Simulation summary

Task: estimate the r²SCAN result for C on Si's site next to Zn on Si's site in diamond cubic Si in Fd-3m (charge -1, Cs but nearly C3v symmetry, local vibrational mode: the 2nd highest of 3).
Answer: Δω_harm (¹²C→¹³C at defect C) -20.6 cm⁻¹

Q: What does HSE06 ΔSCF on r²SCAN geometries give for a Ga atom (neighbours O at 1.84, 1.85 and 1.92 Å; H at 1.58 Å; nearest metal Zn at 3.00 Å; 1.58 Å from the defect) at interstitial H (charge -1; as H on metal; nearest metals Ga at 1.6 Å, Zn at 2.1 Å, Ga at 2.7 Å, Ga at 3.1 Å and Ga at 3.2 Å) in amorphous In-Ga-Zn-O (In:Ga:Zn = 1:2:1) (remark: not checked against measurements; a learned potential made the glass; usually not the lowest form at this charge; includes a lasting rearrangement of the glass; without the cell's charged background, about 0.2 eV higher per unit of positive charge)?
A: The Ga 2p binding energy relative to the average for gallium in the defect-free film is -0.67 eV.

Task: estimate the one-shot HSE06 on r²SCAN+rVV10 orbitals and geometries result for a free-standing (011) film of 8 cation layers cut from polar orthorhombic (Pca21) ZrO2 (polar axis c, with 3 H2O taken up on each face and 1 × (H⁺ taken off on the positive face and H⁺ added on the negative face) per 38 Å² cell) (remark: not checked against measurements; rough, as the bare film leaves this phase).
Answer: ΔE per cell for H2O uptake by the bare film (ΔE < 0 is favorable) -5.846 eV

Task: estimate the ωB97X-D3(BJ) result for gaseous SbH2Cl (name: chlorodihydridoantimony).
Answer: centre-to-ligand Sb–H distance 1.703 Å, Sb–Cl distance 2.344 Å, Cl-Sb-H bond angle 94 ° and θ(H–Sb–H) 91 °